Simulation summary

At the HSE level, ScHfAu4(110) (#123) (7.5 Å film) (remark: doubtful: it includes the strain energy of another functional's geometry) shows a surface energy γ of 1.3 J/m². According to HSE, SrPt2InSb(100) (#11) (9.4 Å film) (remark: doubtful: it includes the strain energy of another functional's geometry) has a surface energy γ of 0.7 J/m². According to r2SCAN+SOC, Ir3PtAl4(110) (#123) (8.2 Å film) (remark: doubtful: it includes the strain energy of another functional's geometry) has a surface energy γ of 2.2 J/m². According to r²SCAN, YCoSn(100) (#62) (14.4 Å film) has a surface energy γ of 1.5 J/m². According to HSE, Li2S(010) (#62) (3.8 Å film) has a surface energy γ of 0.4 J/m². At the HSE12s level, Y8IrZn2(100) (#12) (8.4 Å film) (remark: doubtful: it includes the strain energy of another functional's geometry) shows a surface energy γ of 1.2 J/m². At the GGA-PBEsol level, the (11-20) surface of Ir2Cu3Al3 (P3m1) (10.4 Å film) shows a surface energy γ of 1.8 J/m². At the HSE level, the (100) surface of NbW4Mo (C2/m) (15.5 Å film) (remark: doubtful: it includes the strain energy of another functional's geometry) shows a surface energy γ of 3.8 J/m². At the PET-MAD-S 1.6 (machine-learned potential) level, trigonal Li2ZrF6(10-10) (12.9 Å film) shows a surface energy γ of 0.4 J/m². According to r²SCAN, BaAgZn2(11-20) (#166) (9.0 Å film) has a surface energy γ of 0.7 J/m². At the PET-OMAD-S (machine-learned potential) level, the (101) surface of Rb2PdBr4Cl2 (I4/mmm) (11.8 Å film) shows a surface energy γ of 0.1 J/m². According to PET-MAD-S 1.6 (machine-learned potential), SrCuAsF(101) (#129) (11.0 Å film) has a surface energy γ of 0.8 J/m².